compound	space group	method	modulus of rigidity (G) [GPa]	Young's modulus of elasticity [GPa]
PbMgCdO4	Cmc21	r2SCAN	41	112
Al3CrO6	R3	PBE	134.1	336
ScNi<sub>4</sub>P<sub>2</sub>	P4<sub>2</sub>/mnm	r2SCAN	80.2	211
Si2B3O4S3	C2/m	r²SCAN+rVV10	40	97